Calculated properties

GGA-PBEsol run on monoclinic ordered Ta0.5Nb0.5N [Pc, #7] finished: mean distance from the N site to its 6 nearest neighbours = 2.219 Å